First-principles data

Compound & System & Functional & Remark & Reaction energy E$_{rxn}$, non-interacting separate adsorbates [eV] \\
\hline
reaction Ru(dmpd)2* + H* → Ru(dmpd)* + Hdmpd* on Ru(10-15) & Hdmpd: 2,4-dimethyl-1,3-pentadiene, dmpd: 2,4-dimethylpentadienyl & rev-vdW-DF2 & this method puts whole depositions too far uphill & -1.68 \\
SiH$_{2}$F(ads) → SiHF(ads) + H(ads) on the Mo(110) surface & - & rev-vdW-DF2 & not checked against measurements & -0.38 \\